Relaxed structures from a DFT study of the aqueous cleavage of the Si-N bond of Si(OH)3-NHSi(NH2)3 (a cluster model of silicon nitride) by F⁻; 3 further explicit waters

They can include metastable forms and fragments. Learned potentials proposed many of the starting structures.

The reactants' complex (1 F, 16 H, 4 N, 6 O and 2 Si atoms, charge -1, singlet), relaxed in B3LYP-D4 in a continuum of water:
29
pbc="F F F"
N 2.41 1.112 1.525
Si 1.096 1.244 0.436
N 1.11 2.255 -0.973
N -0.205 1.88 1.394
N 0.894 -0.336 -0.233
Si 0.869 -1.895 0.48
O 2.317 -2.393 1.096
O 0.443 -2.98 -0.67
O -0.097 -1.926 1.804
F -2.713 -0.292 -1.041
O -1.55 1.824 -2.137
O -1.734 -2.382 -2.1
O -2.133 -0.209 1.49
H 3.232 0.566 1.279
H 2.651 1.876 2.153
H 1.153 3.264 -0.826
H 1.746 2.004 -1.73
H -0.028 2.059 2.381
H -0.765 2.636 1.003
H 0.605 -0.333 -1.211
H 3.054 -2.474 0.473
H -0.376 -2.785 -1.207
H -0.91 -1.35 1.735
H -0.659 1.947 -1.737
H -1.943 1.026 -1.699
H -2.15 -1.561 -1.683
H -2.409 -3.073 -2.036
H -2.396 -0.27 0.529
H -1.511 0.564 1.505

The products' complex (1 F, 16 H, 4 N, 6 O and 2 Si atoms, charge -1, singlet), relaxed in B3LYP-D4 in a continuum of water:
29
pbc="F F F"
N -0.855 -2.367 2.413
Si 0.04 -1.502 1.235
N 0.962 -2.627 0.298
N 1.238 -0.326 1.719
N -1.142 -0.565 0.398
Si 1.062 1.897 -1.328
O 0.047 0.903 -2.009
O 0.321 3.135 -0.495
O 2.165 1.264 -0.307
F 1.995 2.647 -2.439
O 0.807 -1.647 -2.449
O -1.336 2.003 1.643
O -2.518 1.543 -2.177
H -0.398 -3.086 2.97
H -1.578 -1.898 2.956
H 0.63 -3.588 0.236
H 1.977 -2.624 0.401
H 0.884 0.418 2.324
H 2.079 -0.708 2.156
H -0.834 -0.107 -0.468
H -1.544 1.312 -2.138
H -0.406 3.584 -0.954
H -2.046 -1.008 0.239
H 0.859 -2.014 -1.536
H 1.831 0.647 0.416
H 0.536 -0.7 -2.311
H -1.353 1.082 1.279
H -0.763 2.479 1.011
H -2.664 1.852 -3.083

An intermediate (1 F, 16 H, 4 N, 6 O and 2 Si atoms, charge -1, singlet), relaxed in B3LYP-D4 in a continuum of water:
29
pbc="F F F"
N -1.424 -2.488 0.267
Si -1.184 -0.8 0.563
N -2.536 0.268 0.783
N -0.317 -0.719 2.068
N -0.374 -0.186 -0.816
Si 1.092 -0.669 -1.635
O 1.199 -2.236 -0.93
O 1.023 -1.245 -3.219
O 2.643 -0.293 -1.035
F 1.114 1.043 -2.355
O 1.148 2.775 -0.146
O -1.448 2.938 0.976
O 2.097 0.714 1.538
H -1.951 -2.759 -0.564
H -1.681 -3.093 1.046
H -3.151 0.398 -0.022
H -3.115 0.113 1.609
H -0.728 -0.159 2.815
H 0.035 -1.591 2.462
H -0.667 0.759 -1.055
H 0.353 -2.58 -0.582
H 0.995 -0.528 -3.868
H 2.97 0.547 -1.389
H 1.5 2.13 0.51
H 1.115 2.261 -0.98
H -0.562 2.876 0.553
H -1.816 2.022 0.93
H 1.257 0.229 1.755
H 2.412 0.271 0.72

An intermediate (1 F, 16 H, 4 N, 6 O and 2 Si atoms, charge -1, singlet), relaxed in B3LYP-D4 in a continuum of water:
29
pbc="F F F"
N 1.592 1.004 0.777
Si -0.12 1.123 0.948
N -0.56 2.516 0.04
N -0.927 1.208 2.451
N -0.769 -0.374 0.2
Si -0.117 -2.207 0.711
O -1.736 -2.65 0.698
O 0.517 -1.489 2.085
O 0.776 -2.316 -0.669
F 0.38 -3.767 1.234
O -1.341 1.599 -2.663
O 2.282 0.773 -2.038
O 0.104 -0.659 -2.554
H 2.125 1.838 1.027
H 2.023 0.189 1.212
H 0.178 3.112 -0.332
H -1.348 3.083 0.35
H -0.878 0.415 3.087
H -0.938 2.088 2.962
H -1.782 -0.385 0.355
H -1.876 -3.583 0.914
H 0.958 -2.11 2.683
H 1.505 0.219 -2.344
H -0.814 0.746 -2.685
H 0.552 -1.681 -1.433
H -1.153 1.954 -1.767
H 2.102 0.874 -1.075
H -0.076 -1.185 -3.346
H -0.66 -0.335 -0.83

An intermediate (1 F, 16 H, 4 N, 6 O and 2 Si atoms, charge -1, singlet), relaxed in B3LYP-D4 in a continuum of water:
29
pbc="F F F"
N 1.829 0.9 0.448
Si 0.46 1.785 0.997
N 0.81 3.408 0.604
N -0.078 1.803 2.62
N -0.92 1.053 0.112
Si -1.368 -0.967 0.094
O -2.92 -0.42 -0.281
O -0.88 -0.94 1.706
O -0.303 -1.262 -1.074
F -1.951 -2.599 0.264
O 1.189 0.474 -2.388
O 1.933 -2.358 -0.193
O -0.806 -3.09 -2.88
H 2.743 1.238 0.746
H 1.815 -0.119 0.484
H 1.281 3.647 -0.265
H 0.21 4.166 0.921
H -0.453 0.936 2.999
H 0.461 2.311 3.318
H -1.778 1.513 0.431
H -3.551 -1.149 -0.364
H -1.002 -1.796 2.141
H 1.078 -1.959 -0.543
H 1.632 0.83 -1.589
H -1.092 -3.885 -2.408
H 0.571 -0.196 -1.965
H 2.579 -2.208 -0.898
H -0.638 -2.407 -2.153
H -0.85 1.29 -0.882
